Computed values

Bi-substituted GaN (P63mc, N-site dopant fraction 2.78%, dopant concentration 1.2×10²¹ cm⁻³), neutral dopants in a periodic supercell, undoped r2SCAN lattice parameters, without SOC
functional: LAK on r2SCAN geometries
remark: not checked against measurements
calculated centroid of the lowest in-gap impurity band above the VBM: 1.01 eV
calculated bottom of the lowest-lying impurity band within the bandgap, relative to the VBM: 0.76 eV
calculated top of the lowest impurity-derived gap band above Ev: 1.63 eV
lowest gap impurity band occupation: 100 %
localization on Bi of the lowest impurity band in the gap: 35 %
weight on atoms neighboring Bi of the lowest impurity band in the band gap: 20 %